DFT results

When UBi2 (P4/nmm) is measured, the formation enthalpy is -102 kJ/mol (298 K). We ran DFT-PBEsol on UBi2 (space group P4/nmm) (remark: not the ground state) and found that its heat of formation is 0.11 eV/atom.